Calculated properties

intermetallic AuCuSn2 (P-1), Pt atom occupying an Au lattice site (site 1 of 2), site fraction 1/6; PET-OMAD-S (machine-learned potential); substitutional energy -0.84 eV